Calculated properties

Compound & System & Theory & Cobalt solute magnetic moment [μB] \\
\hline
cobalt replacing aluminum at a Σ9 (221)/[1-10] symmetrical tilt grain boundary in RuAl with the CsCl structure & solute concentration per unit boundary area: 3.75 nm⁻² & LDA & 0.99 \\